crystal	case	functional	remark	thermochemical reaction threshold ΔE(0 K) [eV]
gas-phase dissociative ionization e⁻ + W(vtms)(CO)4 → W(CO)4⁺ + SiMe3(vinyl) + 2 e⁻	vtms: vinyltrimethylsilane	r2SCAN-D4//ωB97X-D3(BJ)	not checked against measurements	10.41
gas-phase dissociative ionization e⁻ + 4-MeOC6H4NH2 → C6H6N⁺ (SMILES Nc1cc[c]cc1) + OCH3 + 2 e⁻	parent molecule: 4-methoxyaniline	CCSD(T)//ωB97X-D3(BJ)	-	12.01